amorphous SiO2 with a monoclinic HfO2(001) overlayer, Hf atom (bonded to 6 O at 2.05 to 2.25 Å; 2.2 Å from the defect's centre; 4.1 Å into the monoclinic HfO2 from the interface) at an O vacancy (charge +1; spin moment 1 μB; 5.9 Å into the monoclinic HfO2 from the interface) in a stack by PBEsol ΔSCF on HSE06 geometries (remark: atoms' shifts narrowly missed their lab check; one small model of the interface; the frozen core made Hf's shifts 21% too large in test molecules) → initial-state part of the Hf 4f shift (relative to the mean line inside the monoclinic HfO2 without the defect) 0.17 eV